At the PBEsol on r2SCAN+rVV10 geometries level, a w-Al0.67Sc0.33N(0001) capacitor (W(110) electrodes, shorted, V = 0) (8 cation planes thick, ordered alloy with zigzag chains of the rarer cation, bcc W strained to fit the film, abrupt single-domain model, with 1 N added for each outermost cation at its top interface, polarized toward the top interface) (remark: not checked against measurements; includes any change in the interface's reconstruction) shows an energy change on adding nitrogen to the stoichiometric interface from N2 at 0 K, no correction applied of -1.85 eV per N added.
At the DFT (PBEsol) level, polar orthorhombic (Pca21) ZrO2 with Ho on 18.8% of the cation sites and compensating vacancies on 4.69% of the O sites (stress-free, one quasi-random Zr26Ho6O61 cell, single domain, axis 1 the long one and 3 along the polarization as counted from fluorite) (remark: not checked against measurements; the polar phase is strongly distorted; a more distorted form of the stress-free polar phase is lower) shows a piezoelectric coefficient e33 of 0.00 C/m2, a piezoelectric coefficient e31 of 1.05 C/m2, a piezoelectric coefficient e32 of -0.11 C/m2, a piezoelectric coefficient e15 of 0.26 C/m2 and a piezoelectric coefficient e24 of 0.87 C/m2.
At the harmonic transition-state theory on optB88-vdW//rev-vdW-DF2 level, the dehydrogenation of the ethyl ligand, Ru(C2H5)Cp(CO)2* → Ru(C2H4)Cp(CO)2* + H*, on Ru(10-15) bearing 4.1 C2H5 per nm² (1.69 nm² cell) (remark: the same calculation in rev-vdW-DF2 missed its lab check on clean surfaces' barriers; may be too fast, as any rise to the separated fragments isn't counted) shows a log10 k_f(200 °C) in s⁻¹ of 2.6, a log10 k_f(300 °C) in s⁻¹ of 4.5 and a log10 k_f(400 °C) in s⁻¹ of 5.8.
At the ωB97M-V/SMD//B3LYP-D4 level, the oxidation of the Ge–Si bond in GeH3-SiH3 (a cluster model of SiGe) by aqueous H2O2 in the presence of HF (3 further explicit waters, etchant at 1 mol/L, its parts already together, multistep oxidation) (remark: this method missed its lab check; no saddle was found, so a constrained structure stands in for it; in ωB97M-V/SMD it lies below a neighboring minimum, so is no barrier from that side) shows a G(TS1) − G(separated reactants) for Si–O formation at 25 °C of 108.2 kJ/mol.
According to RPBE on rescaled rev-vdW-DF2 geometries, Nb substituting for one Si atom in the top layer of Si/Ti-terminated Ti5Si3(0001) (remark: the same calculation in rev-vdW-DF2 missed its lab check on pure metals) has an E_sub (Nb replacing Si, solid Nb and Si as references) of 2.73 eV and a segregation energy relative to the equivalent site 5.1 Å below the surface (negative if this site is favored) of -0.55 eV.
According to LAK on r2SCAN geometries, SiGe (F-43m) with Be on 1.56% of the Si sites (3.7×10²⁰ cm⁻³) (ordered alloy, periodic array of neutral dopants, at the undoped r2SCAN lattice, no spin-orbit coupling) (remark: the same calculation in HSE06 missed its lab check) has a conductivity effective mass of the undoped host with the same number of holes in the rigid-band model of 0.334 m0 and a rigid-band unscreened plasma energy of the pristine host at equal hole density of 1.74 eV.
According to HSE06 on r2SCAN geometries, As on an interstitial site at the Shockley partial with a 90° angle between Burgers vector and dislocation line in Si [Fd-3m, cubic] (Burgers vector 1/6⟨112⟩, line along ⟨110⟩, glide plane (111), core structure: glide set, with the double-period reconstruction, one defect per 15.4 Å of line) (remark: the same calculation in r2SCAN missed its lab check; the core shifts or is rebuilt, so it depends on the defects' spacing) has a defect–dislocation interaction energy, attraction counted as positive, Fermi energy 0.09 eV above the valence band edge of 2.36 eV and a defect–dislocation interaction energy, attraction counted as positive, Fermi energy 0.97 eV above the valence band edge of 2.74 eV.
According to r2SCAN+rVV10, a missing oxygen atom with 2 added hydrogen atoms near the monolayer-WSe2/amorphous-Al2O3 interface (1.7 Å into the amorphous Al2O3 from interface 1) (remark: one site in one model; shallow levels aren't counted; includes a wider rearrangement of the stack) has a most stable charge state for E_F at the valence band maximum of monolayer WSe2 of 2 e and an energetically favored charge state for a Fermi energy at the bottom of the conduction band of single-layer WSe2 of 0.00 e.
At the r2SCAN meta-GGA level, ZrO2 [Pca2_1, orthorhombic] (polar orthorhombic structure, axes b < c < a, in tension along [010], other stresses relaxed) shows a transverse strain perpendicular to the loading direction and to [100] at 1% tensile strain of -0.2 %, a transverse strain perpendicular to the loading direction and to [100] at 2.5% tensile strain of -0.6 %, a transverse strain perpendicular to the loading direction and to [100] at 5% tensile strain of -1.2 %, a transverse strain perpendicular to the loading direction and to [100] at 7.5% tensile strain of -1.8 %, a transverse strain perpendicular to the loading direction and to [100] at 10% tensile strain of -2.4 % and a transverse strain perpendicular to the loading direction and to [100] at 12.5% tensile strain of -3.0 %.
According to ωB97M-V/C-PCM//B3LYP-D4, aqueous Si-Ge scission with HF2⁻ as the etching species (Si(GeH3)(SiH3)(OH)-GeH3 cluster for SiGe) (3 further explicit waters, etchant at 1 mol/L, associative path) (remark: this method missed its lab check; the change with temperature is unreliable; ωB97M-V's barriers for Ge and SiGe are far above those from measured etch rates) has a per-bond log10 TST rate (rate in s⁻¹) for 1 M etchant at T = 80 °C of 3.0.
According to RPBE + harmonic transition-state theory on rescaled r2SCAN geometries and vibrations, F migration by the interstitial mechanism in Ta2AlC [P63/mmc] (in the fastest direction, within the (001) plane) (remark: not checked against measurements; one saddle of the network is mostly a move of host atoms, with an assumed prefactor) has a common logarithm of the diffusion constant in m² s⁻¹ at 100 °C of -25.1, a common logarithm of the diffusion constant in m² s⁻¹ at 400 °C of -16.8, a common logarithm of the diffusion constant in m² s⁻¹ at 800 °C of -12.9, an activation energy for diffusion from the Arrhenius slope at 400 °C of 1.38 eV and a log10 of the diffusion pre-exponential factor D_0 (m²/s) at 400 °C of -6.4.
At the HSE06 on r2SCAN geometries level, an O atom (bonded to 1 In and 3 Ga at 1.90 to 2.54 Å) in amorphous In-Ga oxide (In:Ga = 1:2) (defect-free, quenched sample 6) (remark: such values missed their lab check; a learned potential made the glass) shows a ¹⁷O C_Q of 2.90 MHz.
At the r2SCAN meta-GGA level, Pb at the Σ5 (310)[001] symmetric tilt grain boundary in bcc Mo (one solute atom per 0.78 nm²) (remark: this method missed its lab check) shows an impurity segregation energy from substitutional solution in bulk molybdenum, energetically most favourable site (negative if bound) of -1.07 eV.
According to DD-PBE0 on r2SCAN geometries, an Ni atom inserted into amorphous GeSe (charge +3, Fermi level at mid-gap, mean over cells' lowest sites) (remark: not checked against measurements; a learned potential made the glass; an electronic state is unsure; charge or spin leaves the guest in some cells) has a solution energy relative to an isolated Ni atom of -3.28 eV.
According to transition-state theory on ωB97M-V//r2SCAN+rVV10, the reaction O-Al(OiPr)2* + H2O → O-Al(OH)(OiPr)* + iPrOH (co-reactant's ligand exchange; following O-H* + Al(OiPr)3 → O-Al(OiPr)2* + iPrOH; the grafted Al is bonded to one O and two OH of the surface) on hydroxylated α-Al2O3(0001), with 15.3 bridging OH per nm² (1.37 nm² cell) (remark: r2SCAN+rVV10 missed its lab check on barriers; the products lie above the transition state) has a common logarithm of the barrier-crossing frequency per free site, in s⁻¹, from the gas at 1 Torr and 100 °C of 5.0, a common logarithm of the barrier-crossing frequency per free site, in s⁻¹, from the gas at 1 Torr and 200 °C of 4.3, a common logarithm of the barrier-crossing frequency per free site, in s⁻¹, from the gas at 1 Torr and 300 °C of 3.8, a common logarithm of the barrier-crossing frequency per free site, in s⁻¹, from the gas at 1 Torr and 400 °C of 3.5, a log₁₀ of the first-order rate constant for reaction from the adsorbed state, in s⁻¹, at 100 °C of 7.8 and a log₁₀ of the first-order rate constant for reaction from the adsorbed state, in s⁻¹, at 200 °C of 8.8.
At the optB88-vdW on rev-vdW-DF2 geometries level, an ordered monolayer of the carboxylic acid C7H6O2 (R-COOH → RCOO* + ½ H2, R = phenyl) on bare (100)-oriented TiC surface (4.29 molecules per nm², 2 per cell) (remark: not checked against measurements) shows a SAM formation energy per molecule vs the unfunctionalized surface and gas-phase precursor (negative if exothermic) of -1.65 eV.